DFT results

| Formula | System | Theory | Remark | Log10 of the forward rate constant in s⁻¹ (200 °C) | Log10 of the forward rate constant in s⁻¹ (300 °C) | Log10 of the forward rate constant in s⁻¹ (400 °C) | Log10 of the backward rate constant in s⁻¹ (300 °C, per site at unit coverages) |
|---|---|---|---|---|---|---|---|
| the reaction CH2C(C)CH* → CH2CC* + CH* on Ru(0001) precovered with 3.9 O per nm² | 1.02 nm² cell | harmonic transition-state theory on rev-vdW-DF2 | this method missed its lab check on clean surfaces' barriers | 5.2 | 6.7 | 7.8 | 3.0 |
| the reaction ZnBr* → Zn* + Br* on Mo(110) | - | harmonic transition-state theory on r2SCAN+rVV10//rev-vdW-DF2 | the same calculation in rev-vdW-DF2 missed its lab check on barriers | 11.5 | 11.7 | 11.8 | 6.4 |